When CoIrSi2 (space group P2_1, #4) is calculated with SevenNet-l3i5 (machine-learned potential), the VRH shear modulus G is 54.16 GPa, the VRH Young's modulus is 150.8 GPa, the VRH Poisson's ratio is 0.393, the polycrystalline longitudinal sound velocity is 5.441 km s⁻¹, the aggregate shear-wave velocity V_S is 2.288 km s⁻¹ and the Debye temperature Θ_D from the average sound velocity is 333.4 K. When ordered Hf0.5Ti0.5CuGe (space group I4mm, #107) is calculated with PET-OMat-S (machine-learned potential), the VRH shear modulus G is 68.94 GPa, the VRH Young's modulus is 176.2 GPa, the elastic modulus C11 is 204.1 GPa, the elastic modulus C12 is 110.5 GPa, the elastic modulus C13 is 80.49 GPa and the elastic modulus C33 is 239.3 GPa. We ran SevenNet-l3i5 (machine-learned potential) on BiFe2O6Ti (space group R3, #146) (remark: not the ground state) and found that its VRH shear modulus G is 30.99 GPa, its VRH Young's modulus is 86.16 GPa, its elastic modulus C11 is 224.6 GPa, its elastic modulus C12 is 125.1 GPa, its elastic modulus C13 is 89.47 GPa and its elastic modulus C33 is 155.5 GPa. When ordered InP0.5As0.5 (space group P2_13, #198) is calculated with PBE, the VRH shear modulus G is 28.38 GPa, the VRH Young's modulus is 71.87 GPa, the elastic modulus C11 is 89.27 GPa, the elastic modulus C12 is 32.31 GPa and the elastic modulus C44 is 28.31 GPa. We ran EAM (force field) on Ag5Mg3 (space group C222, #21) (remark: doubtful: it relaxed to a cell whose proportions differ from the given one's by over 8%) and found that its VRH shear modulus G is 18.23 GPa, its VRH Young's modulus is 50.52 GPa, its maximum phonon frequency at Γ (simulation cell) is 322.4 cm⁻¹, its VRH Poisson's ratio is 0.386, its polycrystalline longitudinal sound velocity is 3.805 km s⁻¹ and its aggregate shear-wave velocity V_S is 1.642 km s⁻¹. We ran PET-OMAD-S (machine-learned potential) on As2Ga6P3Sb (space group C2, #5) and found that its VRH shear modulus G is 39.57 GPa, its VRH Young's modulus is 99.40 GPa, its maximum phonon frequency at Γ (simulation cell) is 343.7 cm⁻¹, its ΔE_mix vs. P-4m2 Ga2PSb and P-4m2 Ga2PAs is 3.509 meV per atom, its VRH Poisson's ratio is 0.256 and its theoretical Vickers hardness (H_v, empirical model) is 5.976 GPa. We ran MACE-MPA-0 (machine-learned potential) on ordered Mg0.5Zn0.5Al2S4 (space group F-43m, #216) and found that its VRH shear modulus G is 40.43 GPa, its VRH Young's modulus is 105.6 GPa, its maximum phonon frequency at Γ (simulation cell) is 412.1 cm⁻¹, its VRH Poisson's ratio is 0.306, its polycrystalline longitudinal sound velocity is 7.089 km s⁻¹ and its aggregate shear-wave velocity V_S is 3.751 km s⁻¹. We ran MACE-MPA-0 (machine-learned potential) on Co5Cu (space group P-62m, #189) and found that its VRH shear modulus G is 79.57 GPa, its VRH Young's modulus is 207.9 GPa, its elastic modulus C11 is 297.0 GPa, its elastic modulus C12 is 144.8 GPa, its elastic modulus C13 is 94.96 GPa and its elastic modulus C33 is 346.6 GPa.